Computed values

Br2PSbSr4 (space group I-4m2) (at 4 GPa) was studied in DFT-r2SCAN (remark: doubtful), where its average ε∞ equals 6.149 and its direction-averaged n(0) equals 2.480.